First-principles data

Calculations on NiS3 (Pnnm, No. 58) with r2SCAN+rVV10 yield a magnetization M of 0.2 Bohr magnetons per atom.